1. Mg$_3$O$_2$S (P-3m1): SevenNet-0 (machine-learned potential) stiffness matrix element C44 54.52 GPa, Poisson's ratio (Hill) 0.265, polycrystalline longitudinal sound velocity 7.317 km s⁻¹, transverse sound velocity v$_t$ of the polycrystalline aggregate 4.139 km s⁻¹, elastic-constant Debye temperature T$_D$ 595.3 K
2. Ti2PtCo (P4/mmm): SCAN (remark: doubtful: it includes the strain energy of another functional's geometry) heat of formation -0.69 eV/atom
3. Sr$_2$Pd$_5$Cd$_5$ (P-6m2), (0001)-plane biaxial strain: -1.2%: PBE cell volume per atom 21.7 Å3/atom
4. CoNiCu$_2$ (P4mm), (001)-plane biaxial strain: -3.6%: LDA lattice constant a 2.359 Å, cell parameter along the c axis 7.316 Å, density 9.979 g/cc, mean distance to the closest neighbouring atom 2.359 Å, minimum first-shell distance around Cu 2.359 Å, first-shell Cu bond distance (max.) 2.520 Å
5. InGa$_3$O$_6$ (Cm), (010)-plane biaxial strain: +1%: GFN1-xTB (tight binding) strain energy 1.205 meV atom⁻¹, average of the two in-plane principal stresses (tension taken as positive) 1.514 GPa
6. HfTeO$_4$ (Cmmm): HSE06@PBE calculated E$_g$ 2.28 eV
7. BiVSe$_4$ (Cm): PBE lattice constant a 13.19 Å, lattice parameter b 3.556 Å, cell parameter along the c axis 6.809 Å, density 6.046 g/cc, mean distance to the closest neighbouring atom 2.554 Å, β angle of the conventional unit cell 97.89 deg
8. SrFeOTe (Cmcm): PBE magnetization M 0.78 Bohr magnetons per atom
9. CoAg (Pmmn): PBE density 9.467 g/cc, mean distance to the closest neighbouring atom 2.649 Å
10. BaSr$_2$Hf$_3$O$_9$ (P4/mmm): PBEsol density 7.895 g/cc, mean distance to the closest neighbouring atom 2.219 Å, lattice constant a 4.113 Å, cell parameter along the c axis 12.34 Å, ⟨d$_{NN}$⟩ (Hf site, 6-fold coordination) 2.056 Å
11. In$_4$PAsSb$_2$ (Fmm2): SevenNet-0 (machine-learned potential) cell volume per atom 32.1 Å3/atom
12. OsSnSe (Pmn2$_1$), fixed OsSnS cell: PBE calculated E$_g$ 0.57 eV